Within r²SCAN, W substituting for Mo in Rb3NaMo2O8 (P-3m1) (1 in 6) is found to have a lattice parameter a of 6.131 Å, a cell length c of 7.890 Å, an average distance from the dopant site to its 4 nearest neighbors of 1.781 Å and a per-atom volume change ΔV/V0 of 0.162 %.